DFT results

With r2SCAN, we obtain for Co2 Ni1 in Pnma, No. 62 a net magnetic moment of 1.5 μB/atom.
Calculations on Bi2 P1 Zr6 in P-62m, No. 189 with r2SCAN yield a net magnetic moment of 0.0 μB/atom.
Calculations on GaSeCl in P-3m1 with HSE06+D3 yield a net magnetic moment of 0.0 μB/atom.
With r2SCAN+rVV10, we obtain for Ge2 N2 Sr3 in P21/m, No. 11 a net magnetic moment of 0.0 μB/atom.
With PBEsol, we obtain for Ba4 O12 Sb1 Sn3 in Im-3m, No. 229 a net magnetic moment of 0.0 μB/atom.
With r2SCAN+rVV10, we obtain for cubic cesium potassium antimonide a net magnetic moment of 0.0 μB/atom.
Calculations on α-molybdenum trioxide in Pnma, No. 62 with r2SCAN+rVV10 yield a net magnetic moment of 0.0 μB/atom.
With r2SCAN+rVV10, we obtain for YB in Cmcm a net magnetic moment of 0.0 μB/atom.
With r2SCAN, we obtain for Li2 N2 O1 U1 in P4/mmm, No. 123 a net magnetic moment of 0.0 μB/atom.
With r2SCAN, we obtain for C1 Ca1 Cd1 Pd6 in P4mm, No. 99 a net magnetic moment of 0.0 μB/atom.
With r2SCAN, we obtain for Hf2 O12 V2 W1 in Pbcn, No. 60 a net magnetic moment of 0.0 μB/atom.
With r2SCAN, we obtain for Ti2TaWC4 in I-4m2 a net magnetic moment of 0.0 μB/atom.
Calculations on tetragonal tungsten bronze K3Li2Nb5O15 in P4bm, No. 100 with r2SCAN yield a net magnetic moment of 0.0 μB/atom.
Calculations on As12 Cd1 Mg3 S2 Si6 Zn4 in Pmm2, No. 25 with r2SCANh yield a net magnetic moment of 0.0 μB/atom.
With PBEsol, we obtain for In8 Pb1 Sn2 in I4/mmm, No. 139 a net magnetic moment of 0.0 μB/atom.
Calculations on Ba2 K2 Te3 in R-3m, No. 166 with r2SCAN+rVV10 yield a net magnetic moment of 0.0 μB/atom.
With r2SCAN, we obtain for Ca1 P3 Th3 in Pm-3m, No. 221 a net magnetic moment of 0.0 μB/atom.
Calculations on Ru4 Sc3 Zr1 in Im-3m, No. 229 with SCAN yield a net magnetic moment of 0.0 μB/atom.
With r2SCAN, we obtain for C6 Na1 in P-6m2, No. 187 a net magnetic moment of 0.0 μB/atom.
Calculations on Nb2 Zn1 Zr3 in P4mm, No. 99 with r2SCAN yield a net magnetic moment of 0.0 μB/atom.
With PBEsol, we obtain for Co3GeSi5 in P3m1 a net magnetic moment of 0.0 μB/atom.
Calculations on Al5 As8 Tl3 in P-4, No. 81 with r2SCAN+rVV10 yield a net magnetic moment of 0.0 μB/atom.
Calculations on Ba1 Mg1 N3 Ta1 in C2/c, No. 15 with r2SCAN yield a net magnetic moment of 0.0 μB/atom.
Calculations on Rb2GdYS4 in R-3m with r2SCAN yield a net magnetic moment of 0.0 μB/atom.
With r2SCAN, we obtain for Ag1 Ca3 Sn3 in C2/m, No. 12 a net magnetic moment of 0.0 μB/atom.
With r2SCAN, we obtain for C3 Mo1 V2 in P-6m2, No. 187 a net magnetic moment of 0.0 μB/atom.
With r2SCAN+U, we obtain for GdTiTaO6 in Pna21 (remark: the magnetic order is undecided) a net magnetic moment of 0.0 μB/atom.
With r2SCAN+rVV10, we obtain for BiHg2Te4 in P-3m1 a net magnetic moment of 0.0 μB/atom.
With r2SCAN, we obtain for Hg3 Ir1 O6 in R-3, No. 148 a net magnetic moment of 0.0 μB/atom.
With r2SCAN, we obtain for Al1 N5 Sc2 Zr2 in C2/m, No. 12 a net magnetic moment of 0.0 μB/atom.
With r2SCAN+rVV10, we obtain for Hg2 Se6 Ta3 in Pc, No. 7 (remark: the magnetic order is undecided) a net magnetic moment of 0.2 μB/atom.
Calculations on cesium lead fluoride (CsPbF3) in Ima2, No. 46 with r2SCAN+rVV10 yield a net magnetic moment of 0.0 μB/atom.